{"formula": "SiCl* + * → Cl* + Si* on Si-terminated tetragonal WSi₂(112), with * a surface site", "xc": "r²SCAN+rVV10//rev-vdW-DF2", "remark": "not checked against measurements", "reaction energy (each species adsorbed separately) [eV]": -0.56}
{"formula": "MoOBr₂(ads) → MoOBr(ads) + Br(ads) on the Mo(110) surface", "xc": "optB88-vdW//rev-vdW-DF2", "remark": "this method puts whole depositions too far uphill", "reaction energy (each species adsorbed separately) [eV]": -0.80}
{"formula": "amorphous HfO₂ film surface with an areal OH density of 6.7/nm²", "case": "reaction O-H* + HfCl4 → O-HfCl3* + HCl at a full inhibitor layer of benzenethiol (bound by PhSH + OH* → C6H5S* + H2O; 4.2 per nm²), less one molecule per cell,, 1.19 nm² periodic slab model", "xc": "ωB97M-V//r²SCAN+rVV10", "remark": "not checked against measurements; one patch of a glass that a learned potential made", "reaction energy (from the separated reactants to the separated products) [eV]": 0.46}
{"formula": "amorphous TiO2 with 4.1 OH per nm²", "case": "reaction O-H* + HfI4 → O-HfI3* + HI, 1.46 nm² cell", "xc": "rev-vdW-DF2//r²SCAN+rVV10", "remark": "not checked against measurements; one patch of a glass that a learned potential made", "reaction energy (from the separated reactants to the adsorbed products) [eV]": -1.49, "reaction energy (from the separated reactants to the separated products) [eV]": -1.08, "desorption energy of the gaseous product [eV]": 0.41}
{"formula": "reaction PtF6* + Si* → PtF5* + SiF* on Si-terminated PtSi(011) (axes b < a < c)", "xc": "r²SCAN+rVV10//rev-vdW-DF2", "remark": "this method puts whole depositions too far uphill", "reaction energy (each species adsorbed separately) [eV]": -2.13}
{"formula": "amorphous Al₂O₃ film surface with an areal OH density of 7.2/nm²", "case": "reaction O-H* + MoCl5 → O-MoCl4* + HCl at a full inhibitor layer of acetylacetone (enol) (bound by Hacac + OH* → C5H7O2* + H2O; 3.6 per nm²), less one molecule per cell,, 1.11 nm² periodic slab model", "xc": "HSE06-D3(BJ)//r²SCAN+rVV10", "remark": "not checked against measurements; a product has no bond to the surface, and might desorb; a surface atom is drawn up, over an unknown barrier; one patch of a glass that a learned potential made; the slab has a lower form", "reaction energy (from the separated reactants to the adsorbed products) [eV]": -2.27, "reaction energy (from the separated reactants to the separated products) [eV]": -1.88}
{"formula": "dissociation of adsorbed NH₂ into NH* and H* on Si-terminated CoSi₂(111)", "xc": "optB88-vdW//rev-vdW-DF2", "remark": "not checked against measurements", "reaction energy (each species adsorbed separately) [eV]": 0.75}
{"formula": "decomposition of adsorbed CH₂C(C)CH to adsorbed CH₂CC and adsorbed CH on Ru(0001) with 3.9 preadsorbed O atoms per nm²", "case": "periodic surface cell of 1.02 square nanometres", "xc": "optB88-vdW//rev-vdW-DF2", "remark": "not checked against measurements", "reaction energy (each species adsorbed separately) [eV]": -0.25}
{"formula": "the reaction AlBrI* → AlBr* + I* on Al-terminated γ-TiAl(110)", "xc": "rev-vdW-DF2", "remark": "this method puts whole depositions too far uphill", "reaction energy (each species adsorbed separately) [eV]": 0.18}
{"formula": "amorphous MoO3 with 4.1 OH per nm² (a model of molybdenum's native oxide)", "case": "reaction O-H* + MoO2Br2 → O-MoOBr2(OH)*, 1.46 nm² cell", "xc": "r²SCAN+rVV10", "remark": "not checked against measurements; one patch of a glass that a learned potential made", "reaction energy (from the separated reactants to the adsorbed products) [eV]": -0.71}
{"formula": "the reaction Mo(NH)I* → MoNI* + H* on Mo/N-terminated β-Mo2N(001)", "xc": "rev-vdW-DF2", "remark": "this method puts whole depositions too far uphill; the program warned about an electronic state", "reaction energy (each species adsorbed separately) [eV]": -0.06}
{"formula": "CH₃NC(CH₃)NC(ads) → CH₂NC(CH₃)NC(ads) + H(ads) on the Ni(111) surface", "xc": "RPBE//rev-vdW-DF2", "remark": "not checked against measurements", "reaction energy (each species adsorbed separately) [eV]": 0.33}
{"formula": "SiCl₂CH₃(ads) → SiClCH₃(ads) + Cl(ads) on the Co(0001) surface", "xc": "rev-vdW-DF2", "remark": "not checked against measurements", "reaction energy (each species adsorbed separately) [eV]": -0.52}
{"formula": "hydrogen transfer to the surface (Si₂H₆* → SiH₃SiH₂* + H*) on tetragonal MoSi₂(112) with Si termination and an initial Si adatom density of 16.9 nm⁻²", "case": "periodic surface cell of 1.24 square nanometres", "xc": "optB88-vdW//rev-vdW-DF2", "remark": "not checked against measurements; the surface itself rearranges; the layer rearranges into a lower form than its reference; the layer has a lower arrangement that the search missed", "reaction energy (each species adsorbed separately) [eV]": -1.33}
{"formula": "dissociation step *Co(CO)₂(NO) → *Co(CO)₂ + *NO on the (110) facet of CoAl terminated by both Al and Co", "xc": "RPBE//rev-vdW-DF2", "remark": "this method puts whole depositions too far uphill", "reaction energy (each species adsorbed separately) [eV]": 0.07}
{"formula": "bare Cu(111)", "case": "reaction Hf(NMe2)4 → C8H23HfN4* + H* (by C-H scission; Hf(NMe2)4 = tetrakis(dimethylamido)hafnium) at a full inhibitor layer of acetylacetone (enol) (bound by Hacac → C5H7O2* + ½ H2; 2.7 per nm²), less one molecule per cell,, 1.48 nm² cell", "xc": "rev-vdW-DF2//r²SCAN+rVV10", "remark": "not checked against measurements; no path to this product was searched; the inhibitors move aside, over an unknown barrier", "reaction energy (from the separated reactants to the adsorbed products) [eV]": -0.13}